Q: What does Boltzmann transport at a constant relaxation time (r2SCAN's bands fitted to HSE06's, with spin-orbit coupling) give for WC-type ZrTe?
A: The complexity factor with 10²⁰ holes per cm³ at 600 K is 3.0.